First-principles data

Calculations on B at an interstitial site in cubic InAl3As4 (indium aluminum arsenide) (No. 215) (chemically ordered alloy) with r2SCAN yield a nearest-neighbor B-As distance (charge state +1) of 2.00 angstrom, a nearest-neighbor B-Al distance (charge state 0) of 1.97 angstrom and a nearest-neighbor B-Al distance (charge state -1) of 2.01 angstrom.